* amorphous InGaZnO4 generated with a cooling rate of 270 K/ps, H atom (neighbours Zn at 1.79 Å (which has 4 O), Zn at 1.97 Å (4 O), In at 2.30 Å (5 O); nearest O at 2.30 and 2.36 Å) at interstitial H (charge 0; as H on metal; nearest metals Zn at 1.8 Å, Zn at 2.0 Å, In at 2.3 Å, Ga at 2.7 Å and Ga at 3.1 Å): LAK on r²SCAN geometries (remark: a learned potential made the glass; this form is never the stable one in HSE06) isotropic ¹H HFCC 725 MHz, ¹H A-tensor principal value (smallest by absolute value) 723 MHz, principal ¹H hyperfine coupling constant of intermediate magnitude 725 MHz, strongest principal hyperfine coupling to the hydrogen-1 nucleus 727 MHz